r2SCAN meta-GGA gives an O atom (bonded to 1 In, 1 Ga and 1 Zn; 3.04 Å from the defect) at an O vacancy holding two H (charge +2; as one H on metal and a hydroxyl; the missing O was bonded to 1 In, 1 Ga and 1 Zn; nearest metals Zn at 1.9 Å, Ga at 2.1 Å, In at 2.9 Å, Ga at 3.3 Å and Ga at 3.3 Å) in amorphous mixed oxide of indium, gallium and zinc in the atomic proportions 1:2:1 (remark: such values missed their lab check; a learned potential made the glass) an electric quadrupole coupling constant C_Q of the O-17 nucleus of 5.96 MHz and a quadrupole asymmetry parameter η of 0.58.

binary-encounter-Bethe (BEB) theory on G0W0 levels//ωB97X-D3(BJ) gives gaseous CH2FCHF (name: 1,2-difluoroethyl radical) (remark: not checked against measurements) an electron kinetic energy at the ionisation cross-section peak (E<sub>peak</sub>) of 98 eV.